Computed values

We ran OFR2 on orthorhombic Nb₂Ta₃Ge (Cmmm) (remark: doubtful: it includes the strain energy of another functional's geometry) and found that its formation energy is -0.12 eV/atom. We ran DFT (LDA) on hexagonal Ti₄C₃Sb (P6₃/mmc) and found that its density of states within about 0.4 eV of the Fermi level is 0.429 states/eV per atom. We ran DFT-PBEsol on Fe substituting for Mn (9-fold site) in Ca2Mn2O2SSe (P1) (1 in 8) (remark: doubtful: it relaxed to a cell whose proportions differ from the given one's by over 8%) and found that its net spin moment of the cell is 1 μB and its largest spin moment on one atom is 3.510 μB. We ran DFT-r2SCAN on Zr_Ta in tetragonal Al₅Ni₂Ta (I4/mmm) (1/5 substitution) and found that its lattice constant a is 3.950 Å, its lattice constant c is 14.22 Å, its mean distance from the doped site to its 12 nearest neighbours is 2.864 Å and its change in volume per atom is 0.973 %. We ran WC on the (11-20) surface of Y2TeS (R3m) (5.9 Å film) and found that its density of states within about 0.2 eV of the Fermi level is 0.658 states/eV per atom. When rhombohedral W₁₅Pd (R3̄m) (short dopant–dopant distance) is calculated with HISS (remark: doubtful: it includes the strain energy of another functional's geometry), the interaction energy of the pair (negative for attraction) is -0.549 eV. We ran DFT (LDA) on orthorhombic CoNb₅ (010) (Cmmm) (13.3 Å thick layer) (remark: doubtful: it includes the strain energy of another functional's geometry) and found that its surface energy is 2.77 J/m2. We ran HSE12s on Re_Pt in Cu3Au-type Pt₃Ti (1/24 substitution) and found that its density of states within about 0.4 eV of the Fermi level is 0.288 states/eV per atom. When trigonal Zn₂KCsAs₂ (P3̄m1) is calculated with DFT-r2SCAN, the electron effective mass is 0.09 m_e. When a neutral H interstitial in Mg14CrGa (P-6m2) (32-atom cell, from the pure elements) is calculated with DFT-PBEsol, the formation energy is -0.15 eV. When rhombohedral Au₃BaSi (112̄0) (R3m) (10.1 Å thick layer) is calculated with HSE03 (remark: doubtful: the cells may differ in a second way, such as a distortion that only some of them made, so their differences needn't come from the stated change), the work function is 3.81 eV. When Pd4S (P-421c) is calculated with SevenNet-l3i5 (machine-learned potential), the elastic constant C44 is 27.48 GPa, the Poisson's ratio (Hill average) is 0.395, the longitudinal speed of sound in a polycrystal is 4.338 km/s, the transverse speed of sound in a polycrystal is 1.811 km/s and the elastic Debye temperature is 245.5 K. We ran DFT-PBEsol on the (10-10) surface of Sc3FeGa3Sn2 (P-62m) (6.0 Å film) and found that its work function is 4.06 eV. When tetragonal AuV₈ (110) (I4/mmm) (18.8 Å thick layer) is calculated with HISS, the calculated band gap is 0.00 eV. When V_N⁰ (next to 1 Ti and 5 Zr) in tetragonal TiZr₃N₄ (I4/mmm) (vs. pure elements, 32 atoms/cell) is calculated with DFT-PBEsol, the formation energy is 3.40 eV. We ran PET-OMat-S (machine-learned potential) on hexagonal Hf₂N₂Se (P6₃/mmc) and found that its shear modulus (Hill average) is 75.65 GPa, its Young's modulus (Hill average) is 196.5 GPa, its elastic constant C11 is 270.9 GPa, its elastic constant C12 is 141.2 GPa, its elastic constant C13 is 96.57 GPa and its elastic constant C33 is 261.2 GPa.